Calculated properties

| crystal | space group | case | theory | remark | result |
|---|---|---|---|---|---|
| Ba3ZrTi2O9 | Amm2 | neutral Zr interstitial, 30-atom cell, from the pure elements | PBEsol | - | formation enthalpy 5.5 eV |
| SnAl4SiSe2 | I-4, No. 82 | - | r2SCAN-L | - | formation energy per atom -0.3 eV/atom |
| Ga3NAsSb | Imm2, No. 44 | (100) surface plane, 3.7-Å-thick slab | HSE06 | doubtful: it includes the strain energy of another functional's geometry | surface energy 0.3 J m⁻² |
| Al2Ga5Zn4 | C2/m, No. 12 | - | LDA | doubtful: it includes the strain energy of another functional's geometry | formation energy per atom 0.1 eV/atom |
| SbAs5S3Se6 | Cm, No. 8 | - | r2SCAN+D3(BJ) | - | mean separation ⟨d⟩ between antimony and its 6 closest neighbors 2.791 angstrom; mean separation ⟨d⟩ between arsenic and its 6 closest neighbors 2.674 angstrom |
| PtSTe | C2/m | - | rVV10 | - | near-Fermi-level density of states (DOS, window half-width ≈ 0.4 eV) 0.315 states/eV per atom |
| kesterite Cu2ZnSnSe4 | I-4 | S substituting for Se, 1 in 20 | PBEsol | - | energy of substitution -0.2 eV |
| calcium molybdate (CaMoO4) | I41/amd, No. 141 | (110) surface plane, 7.8-Å-thick slab | HSE06 | - | surface energy 0.5 J m⁻² |